Computed values

[DFT (r2SCAN)] Li2FeInO4 (I-4m2, tetragonal): ⁵⁷Fe quadrupole splitting = 0.62 mm/s